Simulation summary

orthorhombic Mo$_2$Ti [Fmmm, orthorhombic] was studied in DFT-PBEsol, where its calculated VBM–CBM gap equals 0.00 eV. Within DFT-r2SCAN, cubic InRbCs$_2$F$_6$ [Fm-3m, cubic] (uniaxially strained by -3% along [111]) is found to have a calculated VBM–CBM gap of 6.38 eV. rhombohedral ordered LiCl$_{0.5}$I$_{0.5}$ [R-3m, rhombohedral] (-3.6% (10-10) biaxial strain) was studied in GW (G₀W₀@PBE), where its calculated VBM–CBM gap equals 5.04 eV. Within DFT-r2SCAN, trigonal W$_3$Ti$_2$NbN$_6$ [P3m1, trigonal] (pressure: 2.5 GPa) is found to have a calculated VBM–CBM gap of 0.00 eV.